Simulation summary

ωB97X-D3(BJ) run on gaseous AlF3(OMe2)⁻, doublet, in loosely held pieces, anion of: (dimethyl ether)trifluoroaluminium (remark: the ion is at best metastable) finished: d_min(Al–F) = 1.710 Å, Al-O internuclear distance = 4.518 Å